Calculated properties

| compound | space group | case | method | remark | result |
|---|---|---|---|---|---|
| ScAlN2 | Pmc21 | - | r2SCAN | signs depend on the cell's orientation | r33 Pockels coefficient -0.18 pm/V |
| CoRhIrPt | P4mm | 193Ir Mössbauer spectrum | r2SCAN | - | iridium quadrupole splitting Δ 0.49 mm/s; V_zz(Ir) 3.16 ×10²¹ V/m²; asymmetry parameter of the electric field gradient at Ir 0.00 |
| B1 zirconium(III) nitride | - | dilute Pd solute | r2SCAN | it replaces Zr | dissolution enthalpy under solute-saturated conditions 1.71 eV; solute-induced volume change 2.8 Å³ per solute atom |
| PtZnIn4 | P4/mmm | - | r2SCAN | - | V_zz(Pt) 2.85 ×10²¹ V/m²; asymmetry parameter of the electric field gradient at Pt 0.00 |
| rhombohedral perovskite lanthanum aluminium oxide | - | N dopant on an O site paired with a N dopant on an O site | HSE06 | - | metastable acceptor level (0/1-) above E_v 2.71 eV; metastable acceptor level (0/1-) below E_c 2.76 eV; metastable double acceptor level (1-/2-) above E_v 2.45 eV; metastable double acceptor level (1-/2-) below E_c 3.01 eV |
| Pt2ZnIn | P4/mmm | - | r2SCAN | - | V_zz(Pt) 8.08 ×10²¹ V/m²; asymmetry parameter of the electric field gradient at Pt 0.00 |
| orthorhombic holmium orthocobaltite | - | DFT+U geometry obtained with the r2SCAN functional | r2SCAN+DMFT at 600 K, paramagnetic | 4f levels left out | calculated E_g 2.20 eV |
| Ca3AuGa3Sn2 | P-62m | - | r2SCAN | - | V_zz(Au) -4.87 ×10²¹ V/m²; asymmetry parameter of the electric field gradient at Au 0.00 |
| Ca6GaN5 | P63/mcm | antisite Ga on the N sublattice, Wyckoff site 6g, x = 0.7, y = 0, z = 0.25, growth conditions minimizing the defect's E_form | r2SCAN with HSE06 band edges | further charges may be stable | defect formation energy at the valence band maximum (q = +4) -1.88 eV |
| NaBaCrF6 | P312 | - | r2SCAN + spin-orbit coupling | - | MAE density 0.00 MJ/m³; MCA energy 0.00 meV per magnetic atom |
| FeNi5Zn2 | I4/mmm | - | r2SCAN + spin-orbit coupling | - | MAE density -0.37 MJ/m³; MCA energy -0.035 meV per magnetic atom |
| CaNb2O4 | Pbcm | Cl dopant on an O site, 4d position, fractional coordinates 0.49, 0.64, 0.25 | r2SCAN with HSE06 band edges | further charges may be stable | acceptor level (0/1-) below E_c 0.93 eV |
| kyanite (Al2SiO5) | - | vanadium dopant on an Al site, Wyck. 2i, x/a = 0.45, y/b = 0.7, z/c = 0.7 | r2SCAN with HSE06 band edges | - | double donor level (2+/1+) above E_v 1.31 eV; double donor level (2+/1+) below E_c 6.39 eV; donor level (1+/0) above E_v 2.73 eV; donor level (1+/0) below E_c 4.97 eV; acceptor level (0/1-) above E_v 5.12 eV; acceptor level (0/1-) below E_c 2.58 eV |
| K2Os(OH)6 | P-1 | - | r2SCAN shifted to the HSE06 gap | - | refractive index at 589 nm nearly normal to the bc plane 1.76; refractive index at 50° from [001] at a wavelength of 589 nm 1.78; 589 nm refractive index along an indicatrix axis inclined at 28° to b 1.83 |
| Mo2Co3Ir3 | P-6m2 | 193Ir Mössbauer spectrum | r2SCAN | - | iridium quadrupole splitting Δ 0.04 mm/s |
| Ag2GaAlO4 | P-3m1 | Si dopant on an Al site, at the chemical potentials of the host's decomposition phases | r2SCAN with HSE06 band edges | further charges may be stable | defect formation energy at the valence band maximum (q = +1) -0.02 eV |
| melt-quenched amorphous Co84Zr16 | - | - | r2SCAN | a learned potential made the glass; the density missed its lab check | mean coordination by solid-angle shells 12.465; mean bond length by solid-angle shells 2.615 Å |
| YPt2CuGa | I-4m2 | - | r2SCAN | - | V_zz(Pt) -28.7 ×10²¹ V/m²; asymmetry parameter of the electric field gradient at Pt 0.10 |
| wakefieldite (yttrium vanadate) | - | Si dopant on a vanadium site, defect formation energy minimized over growth conditions | r2SCAN with HSE06 band edges | further charges may be stable | defect formation energy with E_F halfway between the VBM and CBM 0.75 eV |
| BaAuInAl2 | I4mm | - | r2SCAN | - | V_zz(Au) 3.85 ×10²¹ V/m²; asymmetry parameter of the electric field gradient at Au 0.00 |
| MgPd4Pt | Cmmm | - | r2SCAN | - | V_zz(Pt) -4.15 ×10²¹ V/m²; asymmetry parameter of the electric field gradient at Pt 0.90 |
| Hf3Co2Zn3 | P-62m | - | r2SCAN | - | mean spins by Hirshfeld partitioning (Co) 0.75 μB |
| germanium (Ge) | - | interstitial Ti atom | HSE06 | - | zero-phonon transition energy for electron capture by the q = +2 defect 0.57 eV; d_FC (electron capture, initial charge state +2) 0.06 eV; peak photon energy emitted if electron capture by the +2 charge state is radiative 0.51 eV; FWHM at room temperature of the luminescence from electron capture by a centre of charge +2 0.13 eV |
| Cs2La10Os2Br17 | C2/m | - | r2SCAN+rVV10 | - | magnetic moment 0.00 μ_B/atom |
| SrMnSb2 | P4/nmm | - | r2SCAN + spin-orbit coupling | - | Mn orbital magnetic moment (spin quantization axis along c) 0.033 μB; Mn orbital moment for magnetization along the a axis 0.027 μB |
| zinc monoxide (ZnO) | P63mc | Al dopant on a Zn site, 2b position, (x, y, z) = (1/3, 2/3, 0.17), growth chemical potentials giving the defect its lowest E_form | r2SCAN with HSE06 band edges | further charges may be stable | defect formation energy at the valence band maximum (q = 0) 0.18 eV |
| MgCoPt2 | P4/mmm | - | r2SCAN | - | density of states at the Fermi level 0.38 per eV per atom; band value of the electronic specific heat coefficient 3.60 mJ/(mol K²) |
| CaSb2Te4 | R-3m | electrons | r2SCAN + spin-orbit coupling | The undoped crystal's own electrons and holes change the coefficient by 10 μV/K or more up to 10¹⁸ per cm³ at 600 K and up to 10¹⁹ at 900 K, and the second set's often at heavier doping and lower temperature too. Those values hang on the gap, and on giving electrons and holes the same relaxation time. r2SCAN usually makes a gap too narrow. HSE06 gives these bands a gap of 0.53 eV | S (300 K, doping 1e+21 cm⁻³) -27 μV/K |
| silicon dicarbodiimide (Si(CN2)2) | Pn-3m | electrons | HSE06 + spin-orbit coupling | - | S (900 K, doping 1e+18 cm⁻³) -807 μV/K; S (900 K, doping 1e+19 cm⁻³) -609 μV/K; S (900 K, doping 1e+20 cm⁻³) -410 μV/K; S (900 K, doping 1e+21 cm⁻³) -214 μV/K |
| Sc11Nb3O24 | P1 | Mg on Sc's site, site 1a at 0.02 0.8 0.68, in the growth that favours it most | r2SCAN with HSE06 band edges | - | defect formation energy with E_F halfway between the VBM and CBM 0.38 eV |
| YIrGa3 | P21/m | - | r2SCAN | - | V_zz(Ir) 14.8 ×10²¹ V/m²; asymmetry parameter of the electric field gradient at Ir 0.85; magnitude of C_Q(Ir) 292 MHz; highest ν_NQR(Ir) 162 MHz |
| Ni2CuAl | P4/mmm | - | r2SCAN | - | hyperbolic bandwidth 0.00 eV |